Computed values

Within SOGGA, Zn incorporated on the Al sublattice (9-fold site) in monoclinic La3Cu2Al3 (space group P2_1/m) (1-in-12 replacement) (remark: doubtful: it includes the strain energy of another functional's geometry) is found to have a substitution energy E_sub of 0.20 eV. Al substituting for Sn (3-fold site) in Sn2Ge2STe3 (space group R3m) (1 in 8) was studied in PBEsol, where its substitution energy E_sub equals -0.18 eV. Se substituting for Bi in CsNa2Bi (space group P-3m1) (1 in 8) was studied in r²SCAN, where its substitution energy E_sub equals -1.30 eV. Bi incorporated on the S sublattice (site 3 of 6) in monoclinic Sb3AsS6 (space group P2_1/m) (1-in-24 replacement) was studied in HSE06+D3(BJ) (remark: doubtful: it includes the strain energy of another functional's geometry), where its substitution energy E_sub equals 1.67 eV. Zr incorporated on the Nb sublattice in trigonal TaNbN (space group P-3m1) (1-in-8 replacement) was studied in LDA (remark: doubtful: it includes the strain energy of another functional's geometry), where its substitution energy E_sub equals -0.72 eV. Within HSE06, Pb incorporated on the Mg sublattice in tetragonal MgZrRh (space group P4/nmm) (1-in-18 replacement) is found to have a substitution energy E_sub of 0.32 eV. Within PET-OMat-S (machine-learned potential), Ag incorporated on the Cu sublattice in orthorhombic Pd5CuIn2 (space group Pbam) (1-in-4 replacement) is found to have a substitution energy E_sub of 0.11 eV. Al incorporated on the Zn sublattice in cubic Sr4Zn (space group Pm-3m) (1-in-8 replacement) was studied in r²SCAN, where its substitution energy E_sub equals 0.38 eV. Within r²SCAN, Cl incorporated on the F sublattice in tetragonal SrY2F8 (space group P4/mmm) (1-in-24 replacement) is found to have a substitution energy E_sub of 2.55 eV. Hg incorporated on the Al sublattice in orthorhombic ordered Ga1.5Al0.5NP (space group Amm2) (1-in-4 replacement) was studied in SCAN+rVV10 (remark: doubtful: it includes the strain energy of another functional's geometry), where its substitution energy E_sub equals 3.31 eV. F incorporated on the O sublattice (next to 2 Ca and 3 In) in orthorhombic calcium indate (space group Cmcm) (1-in-16 replacement) was studied in SevenNet-0 (machine-learned potential), where its substitution energy E_sub equals -0.32 eV. Within r²SCAN, P incorporated on the O sublattice (next to 4 Ca and 2 Sr) in monoclinic ordered Sr0.2Ca0.8O (space group C2/m) (1-in-15 replacement) is found to have a substitution energy E_sub of 7.26 eV. Within MACE-MPA-0 (machine-learned potential), Fe incorporated on the Mo sublattice in trigonal MoCu2Al6 (space group P-3m1) (1-in-4 replacement) is found to have a substitution energy E_sub of -0.98 eV. Within HSE06, F substituting for O (4-fold site) in RbScSe2O6 (space group P63mc) (1 in 24) is found to have a substitution energy E_sub of -0.43 eV. Within HSE06, Ta substituting for Mn in tau-MnAl (space group P4/mmm) (1 in 16) (remark: doubtful) is found to have a substitution energy E_sub of -0.14 eV. Within SevenNet-l3i5 (machine-learned potential), As incorporated on the Se sublattice (site 1 of 3) in hexagonal La3AgSiSe7 (space group P6_3) (1-in-28 replacement) is found to have a substitution energy E_sub of 1.52 eV. Br incorporated on the Te sublattice in monoclinic PtSeTe (space group C2/m) (1-in-12 replacement) was studied in PBEsol, where its substitution energy E_sub equals 0.22 eV. V substituting for Ti (site 3 of 3) in Ti3CrAl2C2 (space group P3m1) (1 in 12) was studied in PBEsol, where its substitution energy E_sub equals 0.37 eV. Within LDA, Sb incorporated on the Te sublattice (10-fold site) in orthorhombic La2STe2 (space group Cmc2_1) (1-in-12 replacement) (remark: doubtful: it includes the strain energy of another functional's geometry) is found to have a substitution energy E_sub of 1.97 eV. C incorporated on the B sublattice in monoclinic YRh2NiB (space group P2/m) (1-in-6 replacement) was studied in SOGGA (remark: doubtful: it includes the strain energy of another functional's geometry), where its substitution energy E_sub equals 1.52 eV. Within N12, Zn incorporated on the Pt sublattice in Cu3Au-type Pt3Sn (1-in-24 replacement) (remark: doubtful) is found to have a substitution energy E_sub of -0.04 eV. Ni incorporated on the Pd sublattice (site 1 of 2) in tetragonal Pd3Au12In (space group P4/mmm) (1-in-6 replacement) was studied in r2SCAN+rVV10 (remark: doubtful: it includes the strain energy of another functional's geometry), where its substitution energy E_sub equals 0.89 eV. W substituting for V in AlB2-type VB2 (space group P6/mmm) (1 in 8) was studied in HSE06, where its substitution energy E_sub equals 2.15 eV. Within PBEsol, Sb incorporated on the Te sublattice (next to 2 Cd and 2 Zn) in tetragonal ordered Cd0.5Zn0.5Se0.25Te0.75 (space group P-4m2) (1-in-12 replacement) is found to have a substitution energy E_sub of 1.39 eV. Ta incorporated on the Mg sublattice in ilmenite-type magnesium metasilicate (1-in-8 replacement) was studied in r2SCAN+rVV10, where its substitution energy E_sub equals 6.39 eV. Within r²SCAN, La incorporated on the Sc sublattice (site 2 of 2) in rhombohedral yttrium scandate (space group R3) (1-in-8 replacement) is found to have a substitution energy E_sub of 0.15 eV. Cr incorporated on the vanadium sublattice in monoclinic Ba2VS4 (space group P2_1/m) (1-in-4 replacement) was studied in HSE06, where its substitution energy E_sub equals 1.52 eV. Within r²SCAN, P incorporated on the S sublattice in triclinic Cu2ZnSnSSe3 (space group P1) (1-in-4 replacement) is found to have a substitution energy E_sub of 1.14 eV. Co incorporated on the Zn sublattice in Ti2ZnN MAX phase (1-in-8 replacement) was studied in PBEsol, where its substitution energy E_sub equals 1.02 eV. Zn substituting for Ta in M-type LuTaO4 (space group C2/c) (1 in 4) was studied in r²SCAN, where its substitution energy E_sub equals 11.43 eV. Within r²SCAN, Te substituting for P in In5P2As3 (space group C2) (1 in 6) is found to have a substitution energy E_sub of 0.75 eV. Within rev-vdW-DF2, Ga incorporated on the Hg sublattice (4-fold site) in orthorhombic mercury sulfide (space group Pmn2_1) (1-in-12 replacement) is found to have a substitution energy E_sub of -1.00 eV.